We ran LAK on r²SCAN geometries on an O atom (bonded to 2 In and 1 Ga; 2.75 Å from the defect) at interstitial H (charge +1; as a hydroxyl; nearest metals Ga at 2.5 Å, Ga at 2.6 Å, Zn at 2.6 Å, In at 2.7 Å and Ga at 2.9 Å) in amorphous InGaZnO4 of low density (5.24 g/cm³) (remark: such values missed their lab check; a learned potential made the glass) and found that its ¹⁷O quadrupole coupling C_Q (eQV_zz/h) is 5.85 MHz.